DFT results

Task: estimate the r²SCAN+rVV10 result for one Ni atom on free-standing monolayer 1H-MoTe2 with O in place of one Te of the upper face (at the transition state for passing through).
Answer: height above the mid-plane of the sheet 0.04 Å, Bader charge on the Ni atom -0.09 e, Hirshfeld spin population of Ni, N↑ − N↓ 0.00 Bohr magnetons, total spin moment of the cell 0 Bohr magnetons, shortest nickel–molybdenum distance 2.31 Å and shortest nickel–tellurium distance 2.62 Å